{"formula": "Y6ZnSi2", "sg": "Immm", "xc": "DFT-r2SCAN", "states at the Fermi level [per eV per atom]": 0.54}
{"formula": "MgTaSn", "sg": "P4/nmm", "xc": "DFT-r2SCAN", "states at the Fermi level [per eV per atom]": 0.36}
{"formula": "ScAgSn2", "sg": "P4/mmm", "xc": "DFT-r2SCAN", "states at the Fermi level [per eV per atom]": 0.44}
{"formula": "V4AlSnC2", "sg": "P-6m2", "xc": "DFT-r2SCAN", "states at the Fermi level [per eV per atom]": 0.51}
{"formula": "TiV3W2", "sg": "P-3m1", "xc": "DFT-r2SCAN", "states at the Fermi level [per eV per atom]": 0.52}
{"formula": "Mg3InN", "sg": "Pm-3m", "xc": "DFT-r2SCAN", "states at the Fermi level [per eV per atom]": 0.26}
{"formula": "Ba4Mg3In", "sg": "P4/mmm", "xc": "DFT-r2SCAN", "states at the Fermi level [per eV per atom]": 0.76}
{"formula": "V6GeP", "sg": "Pm-3", "xc": "DFT-r2SCAN", "states at the Fermi level [per eV per atom]": 0.95}